DFT results

[r²SCAN molecular dynamics] initially clean Si(100)-p(2×2) (asymmetric dimers) with 3.4 HBr/nm² added, recoil ejection of H from the surface, kick along the outward normal to the H atom, which has 1 H-Si bond to the surface and lies 0.62 Å below the highest atom, 1.18 nm² cell at 0 K (remark: this method missed its lab check on differences between elements' cohesive energies; from the kinematics of one elastic head-on hit from behind, so not a sputtering threshold): lowest helium ion kinetic energy that can impart the threshold recoil = 5.63 eV, lowest neon ion kinetic energy that can impart the threshold recoil = 20.0 eV, lowest argon ion kinetic energy that can impart the threshold recoil = 37.7 eV, lowest krypton ion kinetic energy that can impart the threshold recoil = 77.1 eV, lowest xenon ion kinetic energy that can impart the threshold recoil = 120 eV, minimum incident electron energy to transfer the threshold recoil energy = 1.66 keV
[transition-state theory with Eckart tunneling on PW6B95-D3(BJ)//ωB97X-D3(BJ)] abstraction reaction Si(OCH3)4 + OH → Si(OCH2)(OCH3)3 + H2O in the gas phase (remark: overstated, as the saddle lies below the reactants): log₁₀ of the rate coefficient in cm³ molecule⁻¹ s⁻¹ at 100 °C in the high-pressure limit = -10.1, log₁₀ of the rate coefficient in cm³ molecule⁻¹ s⁻¹ at 200 °C in the high-pressure limit = -10.6, log₁₀ of the rate coefficient in cm³ molecule⁻¹ s⁻¹ at 300 °C in the high-pressure limit = -10.9, log₁₀ of the rate coefficient in cm³ molecule⁻¹ s⁻¹ at 400 °C in the high-pressure limit = -11.1
[DD-r²SCAN] beta-Si3N4, nearest-neighbor V_{N}–H_{i} pair, on the N site with 3 Si neighbours at a mean 1.73 Å, net spin 1 μB at charge +1 and 0 μB at charge 0, in a metastable form at charge 0 (remark: one charge is never the lowest (negative U)): (0/+) defect level above the top of the valence band = 2.45 eV, (0/+) defect level below the bottom of the conduction band = 4.50 eV
[harmonic transition-state theory on rev-vdW-DF2] the reaction Al(CH3CH(CH2)CH3)3* → Al(CH3CH(CH2)CH3)2* + CH3CH(CH2)CH3* on Al/Sc-terminated Al3Sc(111) precovered with 6.9 Cl per nm², 2.03 nm² cell (remark: this method missed its lab check on clean surfaces' barriers; the layer rearranges into a higher form than its reference, and a lower one may exist; any barrier to entering the layer is left out; may be too fast, as any rise to the separated fragments isn't counted): base-10 logarithm of the reaction probability per incident gas molecule at 300 °C, if not blocked by the layer = -6.3
[r2SCAN] GB diffusion of Pd in the Σ5 (210)[001] symmetric tilt GB of fcc Cu (remark: this method missed its lab check): Q ∥ [001] (incl. any defect formation) = 1.21 eV, Q ∥ [1-20] (incl. any defect formation) = 1.26 eV, activation energy difference relative to bulk diffusion, along the easiest direction = -0.86 eV, lowest grain-boundary diffusion activation energy relative to bulk, including the segregation energy = -1.21 eV
[ωB97M-V//r²SCAN+rVV10] hydroxylated monoclinic HfO2(-111), with 2.3 terminal OH and 2.3 bridging OH per nm², reaction Fe(CO)5 → Fe(CO)4* + CO (neutral ligand's displacement), 1.31 nm² cell (remark: not checked against measurements): max(E_j − E_i) over all states i and later states j of the reaction path, including the desorbed state = 1.53 eV
[r2SCAN] tetragonal SrTiO3 (I4/mcm), Ag on Ti's site, net spin 1 μB at charge 0 and 2 μB at charge -1 (remark: one charge is never the lowest (negative U); depends on the cell's size; may include a distortion of the host itself; such values missed their lab check): FWHM at 0 K of the luminescence from electron capture by a centre of charge 0 = 0.55 eV
[rev-vdW-DF2] elementary step NbCl5(ads) + H(ads) → NbCl4(ads) + HCl(ads) on Si-terminated NbSi2(10-12) at a precoverage of 9.8 H nm⁻², 1.53 nm² cell (remark: the surface itself rearranges; the layer rearranges into a higher form than its reference, and a lower one may exist): d(Nb–Cl) at the transition state for the bond being cleaved = 2.77 Å, forming Cl-H bond distance at the TS = 1.57 Å, ν‡ (magnitude of the imaginary frequency, fixed slab) = 848 1/cm, net Bader charge of the adsorbate at the transition state = -0.98 e, ZPVE correction to the forward barrier height = -0.10 eV
[HSE06 on r²SCAN geometries] a-In–Ga–Zn–O with cation ratio In:Ga:Zn = 3:1:1, O atom (bonded to 3 In and 1 Ga; 2.68 Å from the defect) at an O vacancy (charge +2; the missing O was bonded to 2 In and 1 Ga; nearest metals Ga at 1.7 Å, In at 2.1 Å, In at 2.3 Å, In at 3.2 Å and Ga at 3.3 Å) (remark: such values missed their lab check; a learned potential made the glass; the sign means little, as η is near 1): C_Q(¹⁷O) = -3.43 MHz
[r²SCAN+rVV10] bare Ge(100) in the p(2×2) buckled-dimer reconstruction, C atom (in C4H12NSi; bonded to 2 H, N and C; one of 2 alike) of the adsorbed product of the step SiH2(NEt2)2 → SiH2(NEt2)* + NEt2*, coverage 0.78 per nm² (remark: the product may have lower forms): d_C-H = 1.10 Å, d_C-N = 1.46 Å, interatomic distance between bonded C atoms = 1.52 Å, height z (z = 0 at the top heavy atom of the adsorbate-free surface) = 2.9 Å
[rev-vdW-DF2] Mo((CH3)3CN)2(N(CH3)2)2 adsorbed on Si-terminated tetragonal MoSi2(112) precovered with 19.4 Mo per nm², 1.65 nm² cell (remark: this method missed its lab check on clean surfaces; an adsorbed state may be short-lived): E_ad (negative = bound) = -6.08 eV, adsorption energy penalty vs. the clean surface (positive = weaker binding) = -3.00 eV
[RPBE//r²SCAN+rVV10] initially bare Si0.5Ge0.5(100)-p(2×2) with buckled dimers after adsorption of 1.6 H per nm², reaction H(g) → H(surface), 1.23 nm² cell (remark: r2SCAN+rVV10 missed its lab check on metals; one random arrangement of the alloy): mean ΔE_rxn from zero up to this coverage = -2.83 eV
[harmonic transition-state theory on r²SCAN+rVV10//rev-vdW-DF2] the reaction HCOOH* → CHOH* + O* on Rh(111) precovered with 1.3 (Cp) per nm², 1.57 nm² cell (remark: the same calculation in rev-vdW-DF2 missed its lab check on clean surfaces' barriers; any barrier to entering the layer is left out; the slab's lower magnetic state isn't used): base-10 logarithm of the reaction probability per incident gas molecule at 300 °C, if not blocked by the layer = -5.1
[r²SCAN+rVV10] β-ZrF4(100) with one added ZrF4 unit, ligand transfer F* + AlCl(CH3)2 → CH3* + AlFCl(CH3), which hands CH3 to the added Zr atom (originally bonded to 6 F), 1.54 nm² cell (remark: this method missed its lab check on barriers; a higher saddle may lie on the way; a lower path may exist; a surface atom is also pulled from its site): forward activation barrier starting from the adsorbed reactant = 1.04 eV, relative energy of the transition state, with the separated reactants as zero = -0.61 eV, reverse barrier height referenced to the adsorbed products = 0.86 eV
[r2SCAN] bixbyite Y2O3, nearest-neighbor Ge_{Y}–V_{O} pair, in its lowest form at each charge (remark: not checked against measurements): lowest principal value of the force dipole tensor at defect charge q = -1, Fermi level at the top of the valence band (positive when it dilates the crystal) = -2.2 eV, intermediate principal value of the elastic dipole tensor (positive = expansive) for charge state -1, Fermi level at the VBM = -0.4 eV, most positive principal value of the elastic dipole tensor for charge state -1, Fermi level pinned at the VBM (positive for an expansive defect) = 8.9 eV
[PBEsol ΔSCF on HSE06 geometries] a-HfO2/a-InGaZn4O7 stack, O atom (bonded to 2 Zn at 2.06 to 2.20 Å, 1 In at 2.14 Å and 1 Hf at 2.16 Å; 3.1 Å from the defect's centre; 1.0 Å into the amorphous InGaZn4O7 from the interface) at an O vacancy (charge +2; 0.6 Å into the amorphous InGaZn4O7 from the interface) in a stack (remark: atoms' shifts narrowly missed their lab check; one small model of the interface; includes a wider rearrangement of the stack): E_B − ⟨E_B⟩ for O 1s (average taken inside the amorphous InGaZn4O7 without the defect) = -0.44 eV, initial-state term of the O 1s XPS chemical shift, measured from the mean peak position within the amorphous InGaZn4O7 layer of the model without the defect = -0.40 eV, core-hole relaxation contribution to the O 1s chemical shift vs. the defect-free a-InGaZn4O7 interior average = -0.04 eV
[r²SCAN+rVV10 on r²SCAN geometries] interstitial Au in amorphous Si3N4, charge +2, Fermi level at mid-gap, mean over cells' lowest sites (remark: not checked against measurements; a learned potential made the glass; charge or spin leaves the guest in some cells; the guest binds to a flaw of the glass in some cells): E_sol (ref. bulk Au) = 4.13 eV, solution energy referenced to the isolated Au atom = 0.31 eV
[r2SCAN] cubic AlRh (Pm-3m), in tension along [100], other stresses relaxed (remark: not checked against measurements; approximate; only a few wavevectors were tested): Cauchy stress at the first lattice instability (soft-phonon type) = 27.8 GPa, relative elongation ΔL/L_0 at the first loss of stability = 26.5 %
[harmonic transition-state theory on RPBE//rev-vdW-DF2] Al(CH3)2Cl* + CuCl* → Al(CH3)2Cl2* + Cu* on Al/Cu-terminated η2-CuAl(001) (b < c < a setting): base-10 logarithm of the per-site forward rate constant in s⁻¹ at 200 °C and unit coverages = -0.5, base-10 logarithm of the per-site forward rate constant in s⁻¹ at 300 °C and unit coverages = 1.7, base-10 logarithm of the per-site forward rate constant in s⁻¹ at 400 °C and unit coverages = 3.2, log10 of the reverse rate coefficient in s⁻¹ per surface site at 300 °C, for unit coverages of the reacting species = 3.6
[r2SCAN] wurtzite AlN, vanadium-on-Al substitution, in its lowest form at each charge (remark: not checked against measurements): lowest principal value of the force dipole tensor at defect charge q = +1, Fermi level at the top of the valence band (positive when it dilates the crystal) = -0.7 eV, intermediate principal value of the elastic dipole tensor (positive = expansive) for charge state +1, Fermi level at the VBM = 0.4 eV, most positive principal value of the elastic dipole tensor for charge state +1, Fermi level pinned at the VBM (positive for an expansive defect) = 6.4 eV
[r2SCAN] amorphous InGaO_x (In/Ga = 1/5), Ga atom (bonded to 5 O; 2.87 Å from the defect) at interstitial H (charge +1; as a hydroxyl; nearest metals Ga at 2.4 Å, In at 2.6 Å, Ga at 2.7 Å, Ga at 2.9 Å and Ga at 3.0 Å) (remark: not checked against measurements; a learned potential made the glass; without the cell's charged background, about 0.2 eV higher per unit of positive charge; with the core hole its sign may differ): Ga 1s BE shift (initial state only) vs. mean Ga BE of the defect-free film = -0.35 eV, Ga 1s binding energy shift in the initial-state approximation, relative to the same atom without the defect = 0.10 eV
[DD-PBE0 on HSE06 geometries] alpha-quartz SiO2 (P3221), nearest-neighbor Al_{Si}–Zr_{Si} pair, charge 0, spin 1/2, about C1 symmetry, nucleus: O with 2 Si at 1.61 to 1.62 Å, 4.75 Å from the atom with the most spin (remark: HSE06, which gave the structure, may spread the hole too far): isotropic ¹⁷O hyperfine constant A_iso = -0.50 MHz, A_dip(¹⁷O) (A∥ = A_iso + 2A_dip) = -1.88 MHz, ¹⁷O NQCC = -5.29 MHz, N↑ − N↓ in the atom's Voronoi cell = 0.009 electrons
[RPBE//rev-vdW-DF2] N2H4* on dmbd-precovered Ru(10-15) (1.2 dmbd/nm²), 1.69 nm² cell, dmbd: 2,3-dimethylbutadiene (remark: the same calculation in rev-vdW-DF2 missed its lab check on clean surfaces; the clean surface's cell may differ in width): adsorption energy penalty vs. the clean surface (positive = weaker binding) = 0.21 eV
[ωB97X-D3(BJ)] the reactant complex of the gas-phase reaction Hf(MeCp)2(CH3)2 + Si(OH)(CH3)(OSiH3)2 → Hf(OSi(CH3)(OSiH3)2)(MeCp)(CH3)2 + MeCpH, singlet; second reactant: a molecular model of a silanol beside a methyl; surface modeled: a low-k organosilicate; MeCpH: 1-methylcyclopentadiene: hydrogen–carbon distance for the bond that the reaction forms = 3.15 Å, Mayer bond order of the H–C bond formed in the reaction = 0.00